Calculated properties

formula; space group; system; functional; remark; result
tetragonal Sn2CuLi2; I4_1/amd, tetragonal; after r2SCAN structural relaxation; r2SCAN + Boltzmann transport with a constant mean free path; this method missed its lab check; "nH(295 K) from the magnitude of the mean Hall coefficient 1.24 ×10²² cm⁻³; 295 K Hall mobility per nm of MFP 2.97 cm2/V·s"
tetragonal Ga16Co3Y4; P4/mmm, tetragonal; after r2SCAN structural relaxation; r2SCAN + SOC + Boltzmann transport with a constant mean free path; "the same calculation in r2SCAN missed its lab check; so anisotropic that a polycrystal's value can lie far from the mean"; "nH(295 K) from the magnitude of the mean Hall coefficient 0.550 ×10²² cm⁻³; 295 K Hall mobility per nm of MFP 2.83 cm2/V·s"
B2 RuTi; -; after r2SCAN structural relaxation; PBEsol + Boltzmann transport with a constant mean free path; the same calculation in r2SCAN missed its lab check; "nH(295 K) from the magnitude of the mean Hall coefficient 3.15 ×10²² cm⁻³; 295 K Hall mobility per nm of MFP 1.30 cm2/V·s"
rhombohedral Be17Zr2; R-3m, rhombohedral; after r2SCAN structural relaxation; r2SCAN + Boltzmann transport with a constant mean free path; "this method missed its lab check; the bands' parts of the mean Hall coefficient nearly cancel, so unequal scattering could change even its sign"; "nH(295 K) from the magnitude of the mean Hall coefficient 6.18 ×10²² cm⁻³; 295 K Hall mobility per nm of MFP 0.553 cm2/V·s"
A15 GaMo3; -; after r2SCAN structural relaxation; LAK + Boltzmann transport with a constant mean free path; the same calculation in r2SCAN missed its lab check; "nH(295 K) from the magnitude of the mean Hall coefficient 2.78 ×10²² cm⁻³; 295 K Hall mobility per nm of MFP 1.72 cm2/V·s"
Nb3AsTe3; P63/m; r2SCAN structure; r2SCAN + Boltzmann transport with a constant mean free path; "this method missed its lab check; so anisotropic that a polycrystal's value can lie far from the mean"; "nH(295 K) from the magnitude of the mean Hall coefficient 0.394 ×10²² cm⁻³; 295 K Hall mobility per nm of MFP 3.07 cm2/V·s"
orthorhombic Pt3Sc2Si2; Pbam, orthorhombic; r²SCAN geometry, c < a < b setting; HSE06 + Boltzmann transport with a constant mean free path; "the same calculation in r2SCAN missed its lab check; the mean Hall coefficient's sign depends on the scattering that is assumed; so anisotropic that a polycrystal's value can lie far from the mean"; "nH(295 K) from the magnitude of the mean Hall coefficient 1.14 ×10²² cm⁻³; 295 K Hall mobility per nm of MFP 0.755 cm2/V·s"
YPd2Sn; Fm-3m; r2SCAN structure; HSE06 + Boltzmann transport with a constant mean free path; "the same calculation in r2SCAN missed its lab check; the lattice has imaginary phonons at 295 K in one or more functionals"; "nH(295 K) from the magnitude of the mean Hall coefficient 1.75 ×10²² cm⁻³; 295 K Hall mobility per nm of MFP 2.52 cm2/V·s"
V2CAs MAX phase; -; after r2SCAN structural relaxation; PBEsol + Boltzmann transport with a constant mean free path; the same calculation in r2SCAN missed its lab check; "nH(295 K) from the magnitude of the mean Hall coefficient 3.89 ×10²² cm⁻³; 295 K Hall mobility per nm of MFP 1.48 cm2/V·s"
tetragonal SnAuCu; I4/mmm, tetragonal; after r2SCAN structural relaxation; LAK + Boltzmann transport with a constant mean free path; the same calculation in r2SCAN missed its lab check; "nH(295 K) from the magnitude of the mean Hall coefficient 9.86 ×10²² cm⁻³; 295 K Hall mobility per nm of MFP 0.572 cm2/V·s"
trigonal In4Li5; P-3m1, trigonal; after r2SCAN structural relaxation; LAK + Boltzmann transport with a constant mean free path; the same calculation in r2SCAN missed its lab check; "nH(295 K) from the magnitude of the mean Hall coefficient 0.806 ×10²² cm⁻³; 295 K Hall mobility per nm of MFP 3.16 cm2/V·s"
tetragonal Nb4KO6; P4/mmm, tetragonal; after r2SCAN structural relaxation; PBEsol + Boltzmann transport with a constant mean free path; the same calculation in r2SCAN missed its lab check; "nH(295 K) from the magnitude of the mean Hall coefficient 3.67 ×10²² cm⁻³; 295 K Hall mobility per nm of MFP 0.941 cm2/V·s"
Y3WB7; Cmcm; r2SCAN structure, axes a < c < b; r2SCAN + SOC + Boltzmann transport with a constant mean free path; the same calculation in r2SCAN missed its lab check; "nH(295 K) from the magnitude of the mean Hall coefficient 0.203 ×10²² cm⁻³; 295 K Hall mobility per nm of MFP 4.28 cm2/V·s"
Zr5Sb3S; P63/mcm; r2SCAN structure; LAK + Boltzmann transport with a constant mean free path; "the same calculation in r2SCAN missed its lab check; so anisotropic that a polycrystal's value can lie far from the mean"; "nH(295 K) from the magnitude of the mean Hall coefficient 0.830 ×10²² cm⁻³; 295 K Hall mobility per nm of MFP 3.11 cm2/V·s"
orthorhombic Hf3P2; Pnma, orthorhombic; r2SCAN-optimized geometry with lattice parameters b < c < a; r2SCAN + Boltzmann transport with a constant mean free path; this method missed its lab check; "nH(295 K) from the magnitude of the mean Hall coefficient 0.578 ×10²² cm⁻³; 295 K Hall mobility per nm of MFP 3.75 cm2/V·s"
hexagonal Bi2CoHf6; P-62m, hexagonal; after r2SCAN structural relaxation; LAK + Boltzmann transport with a constant mean free path; "the same calculation in r2SCAN missed its lab check; so anisotropic that a polycrystal's value can lie far from the mean"; nH(295 K) from the magnitude of the mean Hall coefficient 0.447 ×10²² cm⁻³